Within HSE06, MgBeSe$_{2}$ in I$\bar{4}$2d is found to have a net spin moment of 0.00 μB per atom.
Within r2SCAN, Co$_{5}$Se$_{4}$ in R3m is found to have a largest local moment of 2.36 Bohr magnetons and an unsigned degree of spin polarisation at E$_{F}$ of 26 %.
Within r2SCAN+U+rVV10, MnW$_{2}$Cl$_{8}$ in P2/m is found to have a net spin moment of 0.00 μB per atom.
Pd$_{2}$Zn in Pnma was studied in r2SCAN, where its formation energy from the elements equals -0.48 eV/atom.